{"formula": "clean TiN(100) surface", "case": "reaction HfCp2Cl2 → Hf(C5H5)Cl2* + C5H5* (HfCp2Cl2 = dichlorobis(cyclopentadienyl)hafnium), 1.16 nm² cell, gas at 10 Pa", "xc": "transition-state theory on r2SCAN+rVV10", "remark": "this method missed its lab check on sticking probabilities; the path was followed in a higher electronic state", "Arrhenius activation energy referenced to the adsorbed state at 250 °C [eV]": 1.20, "log₁₀ of the Arrhenius prefactor for the surface reaction starting from the adsorbed state, in s⁻¹, at 250 °C": 12.6, "log10 of the first-order rate constant for reaction of the adsorbed species, in s⁻¹, at 250 °C": 1.1, "log10 k_r (reverse reaction, k_r in s⁻¹) at 250 °C": -8.0, "log10 of the reaction probability per surface collision at 250 °C": -4.3}
{"formula": "a-WO3 with 4.1 OH/nm² (W native oxide model)", "case": "tricarbonyl(trimethylenemethane)ruthenium adsorbed on a full inhibitor layer of butylphosphonic acid (bound by BuPO3H2 + OH* → PC4H10O3* + H2O; 1.4 per nm²), 1.46 nm² cell", "xc": "transition-state theory on HSE06-D3(BJ)//r2SCAN+rVV10", "remark": "not checked against measurements; one patch of a glass that a learned potential made; with estimated vibrations", "Arrhenius activation energy of molecular desorption at 250 °C [eV]": 0.72, "decadic logarithm of the molecular desorption rate constant in s⁻¹ at 150 °C": 9.0, "decadic logarithm of the molecular desorption rate constant in s⁻¹ at 250 °C": 10.7, "decadic logarithm of the molecular desorption rate constant in s⁻¹ at 350 °C": 11.7}
{"formula": "dried a-SiO2 with strained, exposed Si atoms and 1.4 free OH groups per nm²", "case": "O atom (bonded to H and C; accepting an H bond from O, donating an H bond to O) of intact adsorbed acetylacetone (enol), coverage 0.69 per nm²", "xc": "PBEsol ΔSCF on r2SCAN+rVV10 geometries", "remark": "not checked against measurements; one small patch, and a learned potential made the glass; the surface is metastable, as it has a lower form; at best metastable, as a reacted form is lower", "core-level O 1s binding-energy shift (relative to O bonded to H and C in gaseous Hacac) [eV]": 0.83}
{"formula": "zinc-doped Hf0.5Zr0.5O2 in the polar Pca2_1 phase, Zn on 3.12% of cation sites with compensating V_O on 1.56% of O sites", "case": "stress-free, one quasi-random Zr16Hf15ZnO63 cell, uniform polarization reversal with oxygen crossing the cation planes, through Pbcm", "xc": "r²SCAN", "remark": "the same calculation in r2SCAN+rVV10 missed its lab check; real films switch at far lower fields", "theoretical intrinsic coercivity from the steepest slope of the polarization-reversal path, forward [MV/cm]": 16.1, "ideal coercive field from the steepest point of the switching energy profile, backward [MV/cm]": 16.1}
{"formula": "amorphous indium zinc oxide with an atomic In:Zn ratio of 1:3", "case": "O atom (bonded to 1 In and 3 Zn at 2.01 to 2.18 Å), defect-free, quenched sample 4", "xc": "LAK on r2SCAN geometries", "remark": "such values missed their lab check; a learned potential made the glass", "oxygen-17 quadrupolar coupling C_Q [MHz]": -1.65}
{"formula": "gas-phase dissociative electron attachment e⁻ + AlMe3(AsH3) → AlMe2(AsH3) + CH3⁻", "xc": "r2SCAN-D4//ωB97X-D3(BJ)", "remark": "not checked against measurements", "thermodynamic threshold (T = 0 K) [eV]": 3.35}
{"formula": "Pca2_1 Hf0.5Zr0.5O2 (101) slab in vacuum (12 cation layers)", "case": "polar axis c, Hf and Zr in alternate planes, with 1 × (OH⁻ added on the positive face and H⁺ added on the negative face) per 37 Å² cell", "xc": "r2SCAN+rVV10", "remark": "not checked against measurements", "⟨q_Bader⟩ of cations in cation layer 1 (numbered from the surface that P points to) [e]": 2.61, "⟨q_Bader⟩ of cations in cation layer 2 (numbered from the surface that P points to) [e]": 2.65, "⟨q_Bader⟩ of cations in cation layer 3 (numbered from the surface that P points to) [e]": 2.67, "⟨q_Bader⟩ of cations in cation layer 4 (numbered from the surface that P points to) [e]": 2.67, "⟨q_Bader⟩ of cations in cation layer 5 (numbered from the surface that P points to) [e]": 2.67, "⟨q_Bader⟩ of cations in cation layer 6 (numbered from the surface that P points to) [e]": 2.67}
{"formula": "NbSiAs", "sg": "P4/nmm", "case": "r2SCAN structure", "xc": "r2SCAN + Boltzmann transport with a constant relaxation time", "remark": "this method missed its lab check on Hall coefficients for a constant mean free path; the mean Hall coefficient's sign depends on the scattering that is assumed", "295 K ordinary Hall coeff. (low field, B along a, − for electrons, + for holes) [×10⁻¹⁰ m³/C]": -11.9, "normal Hall coefficient at 295 K in a weak magnetic field parallel to c (negative for n-type conduction) [×10⁻¹⁰ m³/C]": -12.4, "direction-averaged ordinary low-field Hall coefficient R_H at 295 K (negative for electrons) [×10⁻¹⁰ m³/C]": -12.1}